Computed values

1. Se2 Te1 (space group R-3m, No. 166): r²SCAN+rVV10 atomic volume 28.0 Å^3/atom
2. Ag2HgSnS4 (space group Pmn21), electrons: HSE06 + SOC highest power factor normalised by the relaxation time at room temperature 1.5 ×10¹⁰ W/(m K² s), highest power factor normalised by the relaxation time at 600 K 4.0 ×10¹⁰ W/(m K² s), highest power factor normalised by the relaxation time at 900 K 7.2 ×10¹⁰ W/(m K² s)
3. Mg1 Na2 Pb1 (space group P6_3/mmc, No. 194): r²SCAN + SOC (remark: The undoped crystal's own electrons and holes change the coefficient by 10 μV/K or more up to 10²⁰ per cm³ at 300 K, up to 10²⁰ at 600 K and up to 10²⁰ at 900 K, and the second set's often at heavier doping and lower temperature too. Those values, of which some even have their sign reversed, hang on the overlap, and on giving electrons and holes the same relaxation time. r2SCAN can close a real gap. HSE06 gives these bands no gap) σ/τ at zero doping and T = 300 K 19 ×10¹⁸ per Ω m s, σ/τ at zero doping and T = 600 K 19 ×10¹⁸ per Ω m s, σ/τ at zero doping and T = 900 K 22 ×10¹⁸ per Ω m s
4. NbIrS4 (space group Pmn21), holes: r²SCAN + SOC (remark: The undoped crystal's own electrons and holes change the coefficient by 10 μV/K or more up to 10¹⁸ per cm³ at 300 K, up to 10²⁰ at 600 K and up to 10²⁰ at 900 K, and the second set's often at heavier doping and lower temperature too. Those values, of which some even have their sign reversed, hang on the gap, and on giving electrons and holes the same relaxation time. r2SCAN usually makes a gap too narrow. HSE06 gives these bands a gap of 0.85 eV) Seebeck coefficient (1e+18 cm⁻³ doping, 900 K) -151 μV/K, Seebeck coefficient (1e+19 cm⁻³ doping, 900 K) -130 μV/K, Seebeck coefficient (1e+20 cm⁻³ doping, 900 K) 73 μV/K, Seebeck coefficient (1e+21 cm⁻³ doping, 900 K) 136 μV/K
5. Ga1 Ge1 Sb1 Se1 (space group P3m1, No. 156): r²SCAN+rVV10 (remark: without LO-TO splitting) highest-frequency Γ mode without LO–TO splitting 296 cm^-1
6. Si2Te (space group Cmcm), at 300 K: r²SCAN+rVV10 50% quantile of the κ_L-weighted phonon frequency distribution 73 cm^-1, 90% quantile of the κ_L-weighted phonon frequency distribution 194 cm^-1
7. NdTe (space group Fm-3m): r²SCAN+rVV10 Raman scattering efficiency S of the strongest mode 0 ×10⁻⁹ per cm per sr, Raman efficiency (total) 0 ×10⁻⁹ per cm per sr
8. SrCa2As2 (space group P-3m1), holes: r²SCAN + SOC highest power factor normalised by the relaxation time at room temperature 5.6 ×10¹⁰ W/(m K² s), highest power factor normalised by the relaxation time at 600 K 14 ×10¹⁰ W/(m K² s), highest power factor normalised by the relaxation time at 900 K 25 ×10¹⁰ W/(m K² s)